Computed values

Crystal	Case	Functional	Remark	Segregation energy from a substitutional site in bulk HfO2 (negative if bound) (most stable site) [eV]
N_O at the (101) twin boundary in monoclinic HfO₂	q = -1, areal solute density of 1 per 0.82 nm²	HSE06	not checked against measurements; no finite-size charge correction	-0.19